{"formula": "NH₂/NH-terminated amorphous Si₃N₄ (4.3 NH₂/nm², 4.3 NH/nm²)", "case": "WCl5 adsorbed on a full inhibitor layer of acetic acid (bound by AcOH + NH2* → C2H3O2* + NH3; 4.3 per nm²), less one molecule per cell,, 1.16 nm² slab cell, gas phase at 10 Pa", "xc": "transition-state theory on HSE06-D3(BJ)//r2SCAN+rVV10", "remark": "not checked against measurements; one patch of a glass that a learned potential made; the slab has a lower form; with estimated vibrations", "log10 of the fractional coverage of physisorbed or chemisorbed intact molecules in equilibrium with the gas at 400 °C, not counting reactions": -4.4}
{"formula": "methylated a-SiO₂ slab modeling SiOCH, bearing 2.8 Si-CH₃ groups and 1.4 OH groups per nm²", "case": "tricarbonyl(trimethylenemethane)ruthenium adsorbed on a full inhibitor layer of butyl(dimethylamino)dimethylsilane (bound by SiMe2(nBu)(NMe2) + H* → SiC6H15* + C2H7N; 0.7 per nm²), 1.45 nm² slab cell, gas phase at 10 Pa", "xc": "transition-state theory on r2SCAN+rVV10", "remark": "not checked against measurements; one patch of a glass that a learned potential made; the slab may have a lower form; with estimated vibrations", "log10 of the fractional coverage of physisorbed or chemisorbed intact molecules in equilibrium with the gas at 250 °C, not counting reactions": -8.3}
{"formula": "bare (0001) face of ruthenium", "case": "(1-ethyl-1,4-cyclohexadiene)(ethylbenzene)ruthenium adsorbed on a full inhibitor layer of (dimethylamino)trimethylsilane (bound by SiMe3(NMe2) → SiC5H14N* + ½ H2; 1.9 per nm²), less one molecule per cell,, 1.57 nm² slab cell, gas phase at 10 Pa", "xc": "transition-state theory on optB88-vdW//r2SCAN+rVV10", "remark": "not checked against measurements; with estimated vibrations", "log10 of the fractional coverage of physisorbed or chemisorbed intact molecules in equilibrium with the gas at 250 °C, not counting reactions": -0.8}
{"formula": "bare (110) face of tungsten", "case": "tetrakis(dimethylamido)hafnium adsorbed on a full inhibitor layer of acetic acid (bound by AcOH → C2H3O2* + ½ H2; 7.4 per nm²), less one molecule per cell,, 1.48 nm² slab cell, gas phase at 10 Pa", "xc": "transition-state theory on rev-vdW-DF2//r2SCAN+rVV10", "remark": "not checked against measurements; with estimated vibrations", "log10 of the fractional coverage of physisorbed or chemisorbed intact molecules in equilibrium with the gas at 250 °C, not counting reactions": -11.9}
{"formula": "a-Al₂O₃ with a surface OH coverage of 7.2 per nm²", "case": "bis(ethylcyclopentadienyl)ruthenium adsorbed on a full inhibitor layer of butylphosphonic acid (bound by BuPO3H2 + OH* → PC4H10O3* + H2O; 5.4 per nm²), less one molecule per cell,, 1.11 nm² slab cell, gas phase at 10 Pa", "xc": "transition-state theory on ωB97M-V//r2SCAN+rVV10", "remark": "not checked against measurements; one patch of a glass that a learned potential made; the reference layer relaxed to a lower form; the slab has a lower form; with estimated vibrations", "log10 of the fractional coverage of physisorbed or chemisorbed intact molecules in equilibrium with the gas at 250 °C, not counting reactions": -5.3}
{"formula": "a-HfO₂ with a surface OH coverage of 6.7 per nm²", "case": "(cyclopentadienyl)tris(dimethylamido)hafnium adsorbed on a full inhibitor layer of 2,2,6,6-tetramethyl-3,5-heptanedione (enol) (bound by Hthd + OH* → C11H19O2* + H2O; 1.7 per nm²), less one molecule per cell,, 1.19 nm² slab cell, gas phase at 10 Pa", "xc": "transition-state theory on HSE06-D3(BJ)//r2SCAN+rVV10", "remark": "not checked against measurements; one patch of a glass that a learned potential made; with estimated vibrations", "log10 of the fractional coverage of physisorbed or chemisorbed intact molecules in equilibrium with the gas at 250 °C, not counting reactions": -3.2}